compound & system & theory & lattice constant a [Å] & mean distance to the nearest neighbour [Å] & height between the outermost atoms [Å] \\
\hline
Mg2Sc2Zr & (001) thin film, about 11 Å thick (on the ordered crystal's own axes) & DFT (PBEsol) & 3.217 & 3.146 & 8.703 \\